{"compound": "ordered Mg0.5Zn0.5Se", "space_group": "P-4m2", "system": "point defect Fe_Mg, ordered alloy", "method": "r2SCAN+rVV10", "nearest-neighbour Fe–Se distance, charge state +1 [Å]": 2.43, "magnitude of the Fe displacement from its lattice site for defect charge +1 [Å]": 0.01, "nearest-neighbour Fe–Se distance, charge state 0 [Å]": 2.47, "magnitude of the Fe displacement from its lattice site for defect charge 0 [Å]": 0.00, "nearest-neighbour Fe–Se distance, charge state -1 [Å]": 2.45, "magnitude of the Fe displacement from its lattice site for defect charge -1 [Å]": 0.00}